DFT results

Zr2GeSiO8 (space group I-4), -0.8% uniaxial strain along [100] / HSE06@PBE / calculated band gap Eg: 6.02 eV
rutile TiO2 (space group P42/mnm), +2% uniaxial strain along [001] / rSCAN / calculated band gap Eg: 2.16 eV [observed: unstrained TiO2 (rutile, P42/mnm): band gap = 3.03 eV (bulk)]
MnO₂ (space group Fd3̄m, #227) / PBE+rVV10L / calculated band gap Eg: 0.55 eV [observed: MnO2 (β, P42/mnm): band gap = 0.26 eV]
AlGaScN₃ (space group I4mm, #107) / GW (G0W0@PBE) / calculated band gap Eg: 1.94 eV